Computed values

Formula  Symmetry  Method  Largest site-resolved magnetic moment [μB]  Js [T]  Energy gain of the FM state over the most stable alternative spin configuration [meV per magnetic atom]
Cr4Ge2O9  C2/m, monoclinic  r²SCAN+U  2.38  0.00  -54